DFT results

1. InGaZnO4 in a low-density amorphous state at 4.75 g/cm³, In atom (bonded to 5 O; 3.95 Å from the defect) at an O vacancy holding two H (charge 0; as two H on metals; the missing O was bonded to 1 In and 3 Zn; nearest metals Zn at 1.9 Å, In at 2.0 Å, Zn at 2.1 Å, Zn at 2.9 Å and Zn at 3.1 Å): DFT-r2SCAN (remark: such values missed their lab check, which had only other elements; a learned potential made the glass) quadrupole coupling C_Q of ¹¹⁵In -140 MHz, field-gradient asymmetry η 0.35